Computed values

compound & symmetry & case & method & net Bader charge on Se in the ground state [e] & change in Se Bader charge relative to the perfect crystal [e] \\
\hline
zincblende ZnSe & F-43m, cubic & vacancy–H complex (V_Se–H_i), charge +1, atom: Se with 4 Zn at 2.37 to 2.49 Å, 4.0 Å from the defect & DFT-r2SCAN & -0.79 & 0.01 \\